| Compound | Space group | System | Method | Isotropic hyperfine parameter a for ¹⁷O [MHz] | ¹⁷O axial hyperfine parameter b with A∥ = a + 2b [MHz] | ¹⁷O nuclear quadrupole coupling e²Qq/h [MHz] | N↑ − N↓ in the atom's Voronoi cell [electrons] |
|---|---|---|---|---|---|---|---|
| alpha-quartz SiO2 | P3221 | Zr on Si's site next to a vacancy of Si, charge -1, spin 1/2, about C1 symmetry, nucleus: O with 2 Si at 1.61 to 1.62 Å, 2.72 Å from the atom with the most spin | PBEsol on HSE06 geometries | -5.20 | -2.56 | -5.35 | 0.014 |